LuRh₂Ni (P4/mmm), on the lattice of LuPt2Ni by mTASK -> net moment 0.4 μB per atom
UAgSi (P6₃/mmc) by PBEsol+SOC -> net moment 0.6 μB per atom
C₈H₅NiS₅ (P2₁), at 1.5 GPa by AK13 -> net moment 0.1 μB per atom
Sr₂UCu₂S₅ (C2/m), +2% uniaxial strain along [001] by DFT-LDA -> net moment 0.2 μB per atom
BaCdMnO₄ (Fmm2) by HSE -> net moment 0.0 μB per atom
Pd2Ni (P-3m1) by HSE -> net moment 0.6 μB per atom
MgNi6Ga (P4/mmm), on the lattice of MgPt6Ga by HSE -> net moment 0.4 μB per atom
L12 PtNi3 (Pm-3m) by WC -> net moment 0.6 μB per atom [experimental value: saturation moment per atom 0.415 μB (Cu3Au type, 0 K, ordered state)]
V₂Ti₂O₇ (Fd-3m) by BLYP -> net moment 0.4 μB per atom
AgMnAuAsTe₄ (I-4) by LAK -> net moment 0.5 μB per atom
FeRh₄Si₂ (R-3m) by TPSS -> net moment 0.6 μB per atom
Ir₂CoPdSi₂ (P3m1), -3% biaxial strain in the (0001) plane, other dimensions held by optB88-vdW -> net moment 0.1 μB per atom
MnRu₂PtNi₄ (P4/mmm), on the lattice of MnCo2PtNi4 by DFT-LDA -> net moment 0.2 μB per atom
Co₂PtPd (Pmmm), on the lattice of Co2PtCu by r²SCAN -> net moment 1.2 μB per atom
Nb₅CoZn₄ (P4/mmm), on the lattice of Hf5CoZn4 by r²SCAN+rVV10 -> net moment 0.2 μB per atom
VBr₂I (Ama2), spins up-down-up-down by rev-vdW-DF2 -> net moment 0.0 μB per atom
MnFe₂PtNi₂ (P4mm), +2% biaxial strain in the (001) plane by SCAN+rVV10 (remark: doubtful) -> net moment 0.0 μB per atom
Ca₃NiMnO₆ (R-3c), -1.2% biaxial strain in the (11-20) plane by HSE (remark: not the ground state) -> net moment 0.5 μB per atom
IrFeBi₂O₈ (Cmmm) by DFT-LDA -> net moment 0.4 μB per atom
Co₂PtGaGe (Amm2), at 6 GPa by GGA-PBEsol -> net moment 0.0 μB per atom
WNi₄Al (F-43m), on the lattice of WMn4Al by vdW-DF-cx (remark: doubtful) -> net moment 0.1 μB per atom
Mn₅Fe₂Co₃ (P4/mmm), -1% biaxial strain in the (100) plane by GGA-PBEsol -> net moment 1.8 μB per atom
MnCu₄Al₅ (P4/mmm) by PBEsol+SOC -> net moment 0.1 μB per atom
infinite-layer PrNiO₂ by PBEsol+U+SOC -> net moment 0.5 μB per atom